First-principles data

Within r2SCAN meta-GGA, Mn at the Σ17 (410)[001] symmetric tilt grain boundary in fcc Cu (substituting on the most open Cu site, one solute atom per 0.79 nm²) (remark: this method missed its lab check) is found to have a ΔE_seg (bulk Cu substitutional reference, negative = exothermic segregation) of -0.58 eV.